DFT results

r2SCAN predicts that TiVN2 [P4/mmm] has a mean linear thermal expansion (100 K) of 2.0 ppm/K, a mean linear thermal expansion (200 K) of 4.6 ppm/K, a mean linear thermal expansion (300 K) of 6.2 ppm/K, a mean linear thermal expansion (400 K) of 7.0 ppm/K, a mean linear thermal expansion (500 K) of 7.5 ppm/K and a mean linear thermal expansion (700 K) of 8.0 ppm/K.
r2SCAN gives Ti<sub>2</sub>Si [#140] a mean linear thermal expansion (1000 K) of 9.0 ppm/K and a mean linear thermal expansion (1300 K) of 9.1 ppm/K.
r2SCAN predicts that EuIrSi3 [I4mm] has a mean linear thermal expansion (1000 K) of 10.9 ppm/K and a mean linear thermal expansion (1300 K) of 11.0 ppm/K.
r2SCAN gives BCl2KO3Zn2 [R32] a mean linear thermal expansion (100 K) of 6.3 ppm/K, a mean linear thermal expansion (200 K) of 9.3 ppm/K, a mean linear thermal expansion (300 K) of 10.3 ppm/K, a mean linear thermal expansion (400 K) of 10.9 ppm/K and a mean linear thermal expansion (500 K) of 11.2 ppm/K.
r2SCAN gives BiInO3 [Pna21] a mean linear thermal expansion (100 K) of 6.4 ppm/K, a mean linear thermal expansion (200 K) of 8.7 ppm/K, a mean linear thermal expansion (300 K) of 9.7 ppm/K, a mean linear thermal expansion (400 K) of 10.1 ppm/K, a mean linear thermal expansion (500 K) of 10.3 ppm/K and a mean linear thermal expansion (700 K) of 10.5 ppm/K.
r2SCAN gives V<sub>2</sub>Co<sub>21</sub>B<sub>6</sub> [#225] a mean linear thermal expansion (1000 K) of 10.9 ppm/K and a mean linear thermal expansion (1300 K) of 11.0 ppm/K.
r2SCAN gives Cu2HgO4 [I41/a] a mean linear thermal expansion (1000 K) of 11.0 ppm/K and a mean linear thermal expansion (1300 K) of 11.1 ppm/K.
r2SCAN gives purple plague (AuAl2) [Fm-3m] a mean linear thermal expansion (100 K) of 5.4 ppm/K, a mean linear thermal expansion (200 K) of 9.1 ppm/K, a mean linear thermal expansion (300 K) of 10.2 ppm/K, a mean linear thermal expansion (400 K) of 10.7 ppm/K, a mean linear thermal expansion (500 K) of 10.9 ppm/K and a mean linear thermal expansion (700 K) of 11.1 ppm/K.
r2SCAN gives Nb<sub>3</sub>Al<sub>2</sub>C [#213] a mean linear thermal expansion (1000 K) of 7.5 ppm/K and a mean linear thermal expansion (1300 K) of 7.6 ppm/K.
r2SCAN gives Bi<sub>12</sub>TiO<sub>20</sub> [#197] a mean linear thermal expansion (1000 K) of 18.3 ppm/K.
r2SCAN gives hexagonal TaSi<sub>2</sub> a mean linear thermal expansion (100 K) of 3.3 ppm/K, a mean linear thermal expansion (200 K) of 6.1 ppm/K, a mean linear thermal expansion (300 K) of 7.2 ppm/K, a mean linear thermal expansion (400 K) of 7.6 ppm/K, a mean linear thermal expansion (500 K) of 7.8 ppm/K and a mean linear thermal expansion (700 K) of 8.0 ppm/K. Experimentally, it has a linear thermal expansion coefficient of 9 10⁻⁶/K (hexagonal, 273 to 1273 K).
r2SCAN gives Y<sub>2</sub>Ir<sub>2</sub>O<sub>7</sub> [#227] a mean linear thermal expansion (100 K) of 3.1 ppm/K, a mean linear thermal expansion (200 K) of 5.5 ppm/K, a mean linear thermal expansion (300 K) of 6.8 ppm/K, a mean linear thermal expansion (400 K) of 7.5 ppm/K, a mean linear thermal expansion (500 K) of 7.9 ppm/K and a mean linear thermal expansion (700 K) of 8.2 ppm/K.